Computed values

Within GGA-PBE, Ag2HBr (space group P4/nmm) is found to have an orientationally averaged effective hole mass (harmonic average) of 0.574 m₀.
zirconium tetrachloride (ZrCl4) (space group P2/c, monoclinic) was studied in HSE06@PBE, where its calculated direct band gap equals 5.195 eV.